compound & space group & case & functional & result \\
\hline
NiDy2Si2 & C2/m & - & r²SCAN+rVV10 & bulk modulus B 109 GPa \\
Ag2PbHgSe3S & Cm & - & r²SCAN+rVV10 & bulk modulus B 40 GPa \\
ScCu2YTe4 & P2/m & - & r²SCAN+rVV10 & mean atomic volume 26.8 A^3/atom \\
C2N2 & Pbca & (001) surface & the study of adsorption in HSE06+D4 (starting from r²SCAN+rVV10's structures) & HSE06-D4 adsorption energy of CO -0.11 eV \\